wurtzite GaN alloyed with Be and Ge at 12.5% and 12.5% of the cation sites, respectively, unstressed, disorder represented by a single Ga₃₆Be₆Ge₆N₄₈ quasirandom cell by r2SCAN+rVV10 -> mean Born effective charge of N (perpendicular to c) -2.59 e, mean Born effective charge of N (along c) -2.72 e